DFT results

NbMoReS6 [Cm, monoclinic], atomically thin sheet, 2 layers by PBE+D3(BJ) -> hole eff. mass (directional harmonic avg.) 1.229 mₑ
Fe4S2TeSe, sheet by DFT-PBEsol -> work function Φ 4.83 eV
Ru2CoNiAl4 [R-3m, rhombohedral], palladium substitutional on ruthenium (PdRu), 1 in 8 by DFT-PBEsol -> lattice parameter a 4.126 angstrom, unit cell dimension c 20.19 angstrom, mean dopant–neighbour distance over the 8 closest atoms 2.565 angstrom, ΔV_atom/V_atom 0.518 %
MgCd2ZnS4 [P3m1], neutral Cd-on-Zn antisite, under +0.5% of biaxial strain in the (0001) plane, 32-atom cell, from the pure elements by DFT (LDA) (remark: doubtful: it includes the strain energy of another functional's geometry) -> formation energy E_f 0.23 eV